Formula & Space group & Case & Theory & Remark & Result \\
\hline
gallium arsenide & F$\bar{4}$3m & Zr on Ga's site at the antiphase boundary on (110), after in-plane rigid-body translation from the ideal structure, charge state +1, relative to the same site in the bulk & PBEsol on rescaled r2SCAN geometries (VASP) & not checked against measurements & site energy at 0.9 Å from the fault center with 1 Ga and 3 As neighbors 0.317 eV; site energy at 3.0 Å from the fault center with 4 As neighbors -0.067 eV \\
SiC & F-43m & Ge on C's site at the intrinsic stacking fault on (111), charge 0, relative to its site in the bulk & PBEsol on rescaled r2SCAN geometries (VASP) & not checked against measurements & site energy at 0.3 Å from the fault center toward the anion face (hexagonal stacking) -0.039 eV; site energy ΔE in a hexagonal (h) stacking environment, 2.2 Å from the centre of the planar defect towards the cation-terminated face -0.024 eV \\